V_O + S near the interface of a-HfO₂ on a-In₃GaZn₂O₈, 0.1 Å into the a-HfO₂ from interface 1; HISS (remark: one site in one model; a metastable level in HSE06; the glass itself may hold the carrier; the defect moves or rebonds away from this site; includes a wider rearrangement of the stack; the same calculation in HSE06 missed its lab check); Fermi level above the amorphous In₃GaZn₂O₈ VBM at which charge states +6 and +5 have equal formation energy 2.60 eV
gas-phase silylation Ni(Me-amd)2 + SiH4 → Ni(Me-amd)(SiH3) + HMe-amd, HMe-amd: N,N'-dimethylacetamidine, Me-amd: N,N'-dimethylacetamidinate; ωB97M-V//ωB97X-D3(BJ) (remark: not checked against measurements; the saddle lies below the separated products); ΔH‡ (298 K, triplet path, vs. separated reactants) 88.8 kJ mol⁻¹
tetragonal polymorph of HfO₂ (P42/nmc) with 6.25% of its cation sites taken by La and 3.12% by W, cell and ions relaxed to zero stress, single Hf₂₉La₂WO₆₄ SQS cell; r2SCAN+rVV10 (remark: this method missed its lab check; the tetragonal cell is distorted, and is tetragonal only on average); direction-averaged clamped-strain static permittivity 47.1; lowest principal low-frequency permittivity at constant strain, electronic plus ionic 22.0; median principal value of the static relative permittivity tensor, constant strain 43.2; largest principal low-frequency dielectric constant, clamped (fixed strain) 76.3
HCOOH* → COOH* + H* on Mo(110) precovered with 2.9 (CH₃)₃CN/nm², lateral cell area: 1.75 nm²; rev-vdW-DF2; TS C···H distance (bond cleavage) 1.36 Å; absolute value of the transition-state imaginary frequency, frozen slab 215 cm^-1; net Bader charge of the adsorbate at the transition state -0.99 e; zero-point energy correction to the forward activation energy -0.12 eV
In-Ga-O in the amorphous phase (In:Ga at. ratio 1:1), O atom (neighbours Ga at 1.83 Å (which has 4 O), Ga at 1.86 Å (5 O), In at 2.16 Å (6 O)), pristine structure from quench run 6, 1 eV line broadening, absolute energy scale set by the measured peak of ZnO; r2SCAN with a full core hole (remark: such values missed their lab check; a learned potential made the glass); oxygen K-edge photoabsorption onset (defined by σ reaching 0.25 Mb) 532.77 eV; O K-edge XAS centroid (528–548 eV) 538.58 eV; energy position of peak 1 of 3 in the O K-edge X-ray absorption near-edge structure 534.8 eV; E_peak (O K-edge XAS, 2nd of 3 peaks) 536.8 eV; O K-edge absorption peak energy (3rd of 3 peaks) 540.1 eV
cubic RhAl in Pm3̄m, cubic, Arᵢ, most favorable position, Ar surrounded by 2 Al and 4 Rh atoms; DFT-r2SCAN (remark: rough, from a coarse k-mesh); relaxation volume 30.1 Å³
H-Ge(111) surface with each top Ge atom singly terminated, etch step (*Ge)GeH3 + *Ge-H → *Ge + *Ge + GeH4(g) (GeH4 leaving, with a neighbour's H; once the site has reacted with 2 H2), 1.25 nm² slab model; r2SCAN+rVV10 (remark: its k-points omit Γ, so the gap may be too wide; may include the relief of strain in an etched pit); computed electronic band gap of the thin slab model at the end of the step, including surface states, with any evolved gas removed 0.40 eV
2-atom platinum nucleus on the clean RuAl(110) surface, lowest-energy structure found, unreacted with the surface; RPBE (remark: the same calculation in r2SCAN+rVV10 missed its lab check); E_b/n relative to isolated adatoms (positive = attractive) -0.01 eV; E_(N−1) + E_1 − E_N (adsorbed clusters and isolated adatom) -0.02 eV; E/atom above the bulk metal -0.02 eV; E_bind per atom, free-atom reference (positive = stable) 4.85 eV
In-Zn-O in the amorphous phase (In:Zn at. ratio 5:1), O atom (bonded to 2 In and 2 Zn; 1.72 Å from the defect) at an O vacancy (charge +2; the missing O was bonded to 3 In and 1 Zn; nearest metals Zn at 1.3 Å, In at 2.3 Å, In at 2.4 Å, In at 2.9 Å and Zn at 3.2 Å); HSE06 on r2SCAN geometries (remark: such values missed their lab check; a learned potential made the glass; includes a lasting rearrangement of the glass); C_Q(¹⁷O) 2.51 MHz
reaction Cu(hfac)(vtms)(g) + 2 Al(CH3)3(g) + 2 H2(g) → CuAl(s) + Al(hfac)(CH3)2(g) + vtms(g) + 4 CH4(g), hfac: hexafluoroacetylacetonate, vtms: vinyltrimethylsilane, SiC5H12; RPBE//rev-vdW-DF2 (remark: this method missed its lab check, putting depositions too far uphill); reaction energy without zero-point or thermal corrections -5.03 eV; free energy change of the reaction at 200 °C, 1 bar of each gas -4.98 eV; free energy change of the reaction at 300 °C, 1 bar of each gas -5.04 eV; free energy change of the reaction at 400 °C, 1 bar of each gas -5.09 eV
gaseous IrCp(CO)(thf), name: carbonyl(cyclopentadienyl)(tetrahydrofuran)iridium; ωB97M-V//ωB97X-D3(BJ); C 2p character of the orbital vacated on vertical ionization 46 %; Ir 5d character of the orbital vacated on vertical ionization 43 %; O 2p character of the orbital vacated on vertical ionization 6 %; r_rms (ionized orbital, vertical ionization) 2.0 Å
the reaction TaI* → Ta* + I* on Si-terminated TaSi2(10-12) precovered with 15.7 Si per nm², 1.53 nm² cell; r2SCAN+rVV10//rev-vdW-DF2 (remark: this method puts whole depositions too far uphill; the surface itself rearranges; the layer rearranges into a lower form than its reference; an adsorbed state may be short-lived; the layer is metastable); reaction energy with each species adsorbed separately 0.68 eV
Si-H bond scission in SiF₃-H by HF₂⁻ with NH₄⁺ in water, reactants plus 3 explicit H2O, preformed etchant complex conc. 1 M, associative mechanism, alt. to lowest path found; PBE0-D3(BJ)/SMD//B3LYP-D4 (remark: this method missed its lab check; rough, as a constrained structure stands in for a saddle); Gibbs energy of activation at 25 °C taken as the largest increase from the reactants or any preceding minimum 34.3 kJ mol⁻¹
In-Ga-O in the amorphous phase (In:Ga at. ratio 1:5), O atom (bonded to 1 In and 2 Ga; 3.17 Å from the defect) at interstitial H (charge +1; as a hydroxyl; nearest metals Ga at 2.4 Å, Ga at 2.5 Å, Ga at 2.6 Å, In at 2.8 Å and Ga at 2.8 Å); HSE06 on r2SCAN geometries (remark: such values missed their lab check; a learned potential made the glass); C_Q(¹⁷O) 5.52 MHz
amorphous Ga-Zn oxide (Ga:Zn = 5:1), O atom (neighbours Ga at 1.81 Å (which has 3 O), Ga at 1.96 Å (4 O), Zn at 2.11 Å (6 O); 2.78 Å from the defect) at an O vacancy (charge +1; the missing O was bonded to 3 Ga; nearest metals Ga at 1.5 Å, Ga at 1.7 Å, Ga at 3.0 Å, Ga at 3.2 Å and Ga at 3.6 Å); LAK on r2SCAN geometries (remark: a learned potential made the glass; this form is never the stable one in HSE06); s-projected atomic spin population (PAW sphere) 0.005 electrons; spin-up minus spin-down p occupancy of the atom's PAW sphere 0.063 electrons
an O vacancy with added NH near the interface of monoclinic HfO2(001) on amorphous SiO2, 6.2 Å into the amorphous SiO2 from interface 1; DFT-HSE06 (remark: one site in one model; not checked against measurements); binding energy of NH at the defect relative to a free NH radical (positive if bound), same charge +1 before and after 5.30 eV; binding energy of NH at the defect relative to a free NH radical (positive if bound), same charge 0 before and after 5.72 eV; binding energy (positive if bound) relative to a free NH radical (Fermi level at the CBM of monoclinic HfO2) 5.72 eV
amorphous HfO₂ with a surface OH density of 6.7 nm⁻², C atom (bonded to 3 H and N) of intact adsorbed MeNH2, surface coverage 0.84 nm⁻²; PBEsol ΔSCF on r2SCAN+rVV10 geometries (remark: not checked against measurements; one small patch, and a learned potential made the glass); core-level C 1s binding-energy shift (relative to C bonded to 3 H and N in gaseous MeNH2) -0.91 eV
the reaction CH3C(O)CC(CH3)O* → CH3CCC(CH3)O* + O* on Co/Si-terminated CoSi2(110); harmonic transition-state theory on optB88-vdW//rev-vdW-DF2 (remark: the same calculation in rev-vdW-DF2 missed its lab check on barriers; the surface itself rearranges); decadic logarithm of the forward rate coefficient in s⁻¹ at 200 °C 6.2; decadic logarithm of the forward rate coefficient in s⁻¹ at 300 °C 7.5; decadic logarithm of the forward rate coefficient in s⁻¹ at 400 °C 8.4
In-Ga-O in the amorphous phase (In:Ga at. ratio 2:1), O atom (neighbours Ga at 1.94 Å (which has 5 O), Ga at 2.09 Å (5 O), In at 2.17 Å (6 O), In at 2.22 Å (5 O)), pristine structure from quench run 1, 1 eV line broadening, absolute energy scale set by the measured peak of ZnO; r2SCAN with a full core hole (remark: such values missed their lab check; a learned potential made the glass); oxygen K-edge photoabsorption onset (defined by σ reaching 0.25 Mb) 532.46 eV; O K-edge XAS centroid (528–548 eV) 538.70 eV; energy position of peak 1 of 3 in the O K-edge X-ray absorption near-edge structure 534.4 eV; E_peak (O K-edge XAS, 2nd of 3 peaks) 538.4 eV; O K-edge absorption peak energy (3rd of 3 peaks) 541.1 eV
cubic W in Im3̄m, cubic, Ir randomly substituted for W, concentration of 3.0 per 100 host sites, no thermal vibrations, isotropic average; PBEsol + Kubo-Greenwood; residual electrical resistivity 16.3 uOhm cm; ρ_res/c (c = defect concentration) 5.4 μΩ cm per % of sites
aqueous [Nb(O2)3(H2O)2]⁻, roughly dodecahedral, singlet, ligand bound by 6 O; ligand, in any protonation state: peroxide; ωB97M-V/SMD//B3LYP-D4 with no outer waters; net atomic charge of niobium from intrinsic atomic orbitals 1.75 e; ⟨q_IAO(O₂)⟩ per ligand -1.03 e; mean IAO fragment charge per aquo ligand 0.17 e; IAO partial charge of the most positively charged hydrogen atom 0.444 e
In-Ga-Zn oxide (amorphous, 2:1:3 metal atomic ratio), In atom (bonded to 5 O; to 6 O without the defect; 2.55 Å from the defect) at an O vacancy holding one H (charge +1; as H on metal; the missing O was bonded to 3 In and 1 Zn; nearest metals In at 2.0 Å, Zn at 2.3 Å, In at 2.4 Å, In at 2.5 Å and Zn at 2.8 Å); DFT-r2SCAN (remark: not checked against measurements; a learned potential made the glass; without the cell's charged background, about 0.2 eV higher per unit of positive charge; with the core hole its sign may differ); In 1s BE shift (initial state only) vs. mean In BE of the defect-free film 0.70 eV; defect-induced initial-state shift in the In 1s binding energy of the same atom 0.42 eV
gaseous BeCl, name: beryllium monochloride; G0W0@ωB97X-D3(BJ)//ωB97X-D3(BJ) (remark: not checked against measurements); vertical ionization energy from occupied level 1 (counted from the HOMO, degenerate levels as one) 8.9 eV; vertical ionization energy from occupied level 2 (counted from the HOMO, degenerate levels as one) 12.5 eV; vertical ionization energy from occupied level 3 (counted from the HOMO, degenerate levels as one) 14.4 eV; vertical ionization energy from occupied level 4 (counted from the HOMO, degenerate levels as one) 25.2 eV
NH₂/OH/NH-terminated a-Si₂N₂O (1.7, 3.4 and 3.4 groups/nm², respectively), etch step (*NH)2(*O)Si(OH) + HCl(g) → (*NH)2(*O)SiCl + H2O(g) (HCl replacing OH), 1.18 nm² slab cell, reaction at the Si with starting bonds of 1.62 and 1.66 Å to O and 1.70 and 1.73 Å to N, of which the 1.62 Å one is cleaved; r2SCAN+rVV10 (remark: its edge-sharing tetrahedra may be unusually reactive; one patch of a glass that a learned potential made; one site of one small amorphous model; the surface is metastable, as it has a lower form); zero-point energy correction to the reaction energy from separated reactants to separated products 0.04 eV
α-quartz GeO2 in P3121, F on O's site next to Y on Ge's site, charge -1, spin 1/2, about C1 symmetry, nucleus: Y with 3 O at 2.06 to 2.09 Å and 1 F at 2.16 Å, part of the defect, 3.11 Å from the atom with the most spin; DD-PBE0 on HSE06 geometries (remark: this charge is never the stable one); N↑ − N↓ in the atom's Voronoi cell 0.044 electrons
gaseous ScCl3(PMe3), name: trichloro(trimethylphosphine)scandium; binary-encounter-Bethe (BEB) theory on G0W0 levels//ωB97X-D3(BJ) (remark: not checked against measurements); electron-impact ionization rate constant (Maxwellian EEDF, T_e = 2 eV) 5.9e-16 m³/s; electron-impact ionization rate constant (Maxwellian EEDF, T_e = 3 eV) 5.4e-15 m³/s; electron-impact ionization rate constant (Maxwellian EEDF, T_e = 5 eV) 3.7e-14 m³/s; electron-impact ionization rate constant (Maxwellian EEDF, T_e = 10 eV) 1.9e-13 m³/s
reaction of the GeO₂ model cluster Ge(OH)₃-OGe(OH)₃ with HF₂⁻ and NH₄⁺ in water that breaks the Ge–O bond, microsolvated by 3 additional H2O, c(preassociated etchant) = 1 mol/L, associative path; PBE0-D3(BJ)/SMD//B3LYP-D4 (remark: this method missed its lab check); Gibbs energy of activation at 25 °C taken as the largest increase from the reactants or any preceding minimum 25.4 kJ mol⁻¹; log₁₀(k_TST/s⁻¹) per bond (25 °C, [preassociated etchant] = 1 M) 8.3
In-Ga-O in the amorphous phase (In:Ga at. ratio 1:2), O atom (neighbours Ga at 1.82 Å (which has 4 O), Ga at 2.07 Å (6 O), In at 2.12 Å (6 O)), pristine structure from quench run 2, 1 eV line broadening, absolute energy scale set by the measured peak of ZnO; LAK with a full core hole on r2SCAN geometries (remark: not checked against measurements; a learned potential made the glass); absolute height of the 1st of 3 peaks in the oxygen K-edge absorption spectrum 0.85 Mb; cross section at the 2nd of 3 maxima in the O K-edge NEXAFS 0.92 Mb; maximum cross-section of the 3rd of 3 peaks in the O K-edge absorption spectrum 0.80 Mb
C in Fd-3m, Os on C's site, charge +1, spin 1/2, about D2d symmetry, nucleus: C with 3 C at 1.51 to 1.52 Å and 1 Os at 1.83 Å, 1.83 Å from the atom with the most spin, mean of 4 alike; PBEsol on HSE06 geometries (remark: not a gapped ground state in this method); A_iso(¹³C) -7.09 MHz; anisotropic ¹³C HFC A_aniso (A∥ = A_iso + 2A_aniso) 1.03 MHz; N↑ − N↓ in the atom's Voronoi cell 0.015 electrons
Ga-Zn-O in the amorphous phase (Ga:Zn at. ratio 1:5), Zn atom (bonded to 4 O; to 5 O without the defect; 2.23 Å from the defect) at an O vacancy (charge +2; the missing O was bonded to 4 Zn; nearest metals Zn at 2.0 Å, Zn at 2.2 Å, Zn at 2.6 Å, Zn at 2.9 Å and Zn at 3.3 Å); HSE06 on r2SCAN geometries (remark: such values missed their lab check; a learned potential made the glass); ⁶⁷Zn C_Q 10.5 MHz
In-Ga-Zn oxide (amorphous, 3:1:1 metal atomic ratio), Zn atom (bonded to 4 O; 2.34 Å from the defect) at interstitial H (charge -1; as a hydroxyl; nearest metals In at 2.3 Å, Zn at 2.3 Å, Zn at 2.6 Å, In at 2.7 Å and In at 2.8 Å); LAK on r2SCAN geometries (remark: such values missed their lab check; a learned potential made the glass; it may ionize in a larger cell; metals trap two of the electrons, and in HSE06 such forms are almost never as stable as charge +1); ⁶⁷Zn C_Q -15.1 MHz
HfZrO4 in Pc, Al on Zr's site next to Ti on Hf's site, polar orthorhombic phase, Hf and Zr in alternate (001) planes, charge 0, spin 1/2, about C1 symmetry, nucleus: O with 1 Al at 1.98 Å, 1 Zr at 2.03 Å and 1 Hf at 2.14 Å, 2.47 Å from the atom with the most spin; r2SCAN on HSE06 geometries (remark: a lower, rearranged state exists); ¹⁷O nuclear quadrupole coupling e²Qq/h -1.37 MHz; N↑ − N↓ in the atom's Voronoi cell 0.121 electrons